With DFT (r2SCAN), we obtain for tetragonal Cd1 Mo1 O6 Te1 (#113) (remark: doubtful) a hole eff. mass (directional harmonic avg.) of 1.812 m0. Calculations on GaBAsSb (R3m) with PBE+D3(BJ) yield a hole eff. mass (directional harmonic avg.) of 0.147 m0. Calculations on Al3GaB2P6 (Pm) with PW91 yield a hole eff. mass (directional harmonic avg.) of 0.308 m0. With DFT (PBE), we obtain for monoclinic Cd3 Mg3 S5 Se3 Zn2 (#8) a hole eff. mass (directional harmonic avg.) of 0.538 m0 and an E_mix (ref. Cd₃Zn₅S₅Se₃ and Cd₃Mg₅S₅Se₃, both Cm) of 7.313 meV per atom. Calculations on a 2D form of α-HfNCl (1 layer) with optB88-vdW yield a hole eff. mass (directional harmonic avg.) of 0.416 m0. With PBE+U, we obtain for rhombohedral Ag1 Na3 O2 (#167) (remark: doubtful) a hole eff. mass (directional harmonic avg.) of 2.721 m0. Calculations on a sheet of SnSSe (P2/m) (1 layer) with PBE+D3(BJ) yield a hole eff. mass (directional harmonic avg.) of 0.401 m0. With DFT (PBE), we obtain for monoclinic Ge3 Se2 Sn1 Te2 (#6) (remark: doubtful) a hole eff. mass (directional harmonic avg.) of 0.250 m0. With DFT (PBE), we obtain for orthorhombic La2 O4 Pb1 (#63) a hole eff. mass (directional harmonic avg.) of 1.194 m0 and a highest phonon frequency at q = 0 for the cell used in the calculation of 476.9 cm^-1. Calculations on Na3SbSe2S2 (Fmm2) with AM05 yield a hole eff. mass (directional harmonic avg.) of 0.838 m0. With WC, we obtain for monoclinic Cd1 Mg1 S3 Se1 Zn2 (#8) a hole eff. mass (directional harmonic avg.) of 0.406 m0 and an E_mix (ref. CdZn₃S₃Se and CdMg₃S₃Se, both R3m) of 0.729 meV per atom. With DFT (PBEsol), we obtain for MgHgSi2S5O (P1) a hole eff. mass (directional harmonic avg.) of 0.697 m0 and an E_mix (ref. MgHgSi₂O₆ and MgHgSi₂S₆, both R3) of 85.25 meV per atom. Calculations on orthorhombic Al2 As2 O7 Rb2 (#44) with DFT (PBEsol) (remark: doubtful) yield a hole eff. mass (directional harmonic avg.) of 2.305 m0. Calculations on rhombohedral In1 N2 Sc1 (#166) with DFT (PBE) yield a hole eff. mass (directional harmonic avg.) of 0.418 m0. With r²SCAN+D4, we obtain for rhombohedral As2 Ga5 P3 (#160) a hole eff. mass (directional harmonic avg.) of 0.172 m0. With DFT (PBE), we obtain for tetragonal gamma-LiAlO₂ a hole eff. mass (directional harmonic avg.) of 2.579 m0. Calculations on orthorhombic N4 W1 Zn3 (#31) with DFT (PBEsol) yield a hole eff. mass (directional harmonic avg.) of 1.350 m0. Calculations on a 2D form of trigonal S1 Se1 W1 (#164) (2 layers) with WC yield a hole eff. mass (directional harmonic avg.) of 1.242 m0. Calculations on tetragonal Ca1 O6 Pb2 W1 (#87) with r²SCAN+rVV10 yield a hole eff. mass (directional harmonic avg.) of 0.746 m0 and a highest phonon frequency at q = 0 for the cell used in the calculation of 827.8 cm^-1. With DFT (PBEsol), we obtain for triclinic Hg1 S3 Se1 Sn1 Zn1 (#1) a hole eff. mass (directional harmonic avg.) of 0.322 m0 and an E_mix (ref. HgZnSnS₄ and HgZnSnSe₄, both I4̄) of 1.137 meV per atom. With PBEsol+D3(BJ), we obtain for a sheet of SiSSe (P3m1) (1 layer) (remark: doubtful) a hole eff. mass (directional harmonic avg.) of 0.386 m0. Calculations on KLaHf2O6 (I-42m) with DFT (PBEsol) yield a hole eff. mass (directional harmonic avg.) of 1.224 m0. Calculations on trigonal Al1 As1 B2 P2 (#156) with DFT (PBE) yield a hole eff. mass (directional harmonic avg.) of 0.333 m0, a Hill-averaged shear modulus G_H of 85.39 GPa, a VRH Young's modulus of 204.1 GPa, an elastic modulus C11 of 226.1 GPa and an elastic modulus C12 of 44.89 GPa. With DFT (PBEsol), we obtain for monoclinic Nb1 O4 Y1 (#4) a hole eff. mass (directional harmonic avg.) of 1.944 m0. Calculations on rhombohedral Ag6 In1 Li1 O4 (#166) with DFT (LDA) yield a hole eff. mass (directional harmonic avg.) of 0.602 m0. With DFT (PBEsol), we obtain for tetragonal B1 P1 S4 (#82) a hole eff. mass (directional harmonic avg.) of 0.540 m0, a Hill-averaged shear modulus G_H of 28.38 GPa, a VRH Young's modulus of 68.60 GPa, an elastic modulus C11 of 78.58 GPa, an elastic modulus C12 of -2.59 GPa and an elastic modulus C13 of 36.28 GPa. Calculations on a 2D form of trigonal In2 S1 Se1 (#156) (3 layers) with PBE+D3(BJ) yield a hole eff. mass (directional harmonic avg.) of 2.131 m0. With DFT (PBEsol), we obtain for CdZnSnGeO6 (R3) a hole eff. mass (directional harmonic avg.) of 2.931 m0. With DFT (PBE), we obtain for hexagonal Ge1 O4 Si1 (#173) a hole eff. mass (directional harmonic avg.) of 2.151 m0. Calculations on monoclinic Ge1 Hf1 N8 Si3 Sn1 (#6) with DFT (PBE) (remark: doubtful) yield a hole eff. mass (directional harmonic avg.) of 1.620 m0. With DFT (PBEsol), we obtain for orthorhombic Cs2 Li1 O4 V1 (#36) (remark: doubtful) a hole eff. mass (directional harmonic avg.) of 4.292 m0. Calculations on rhombohedral Ga1 In1 O3 (#161) with DFT (r2SCAN) yield a hole eff. mass (directional harmonic avg.) of 1.529 m0.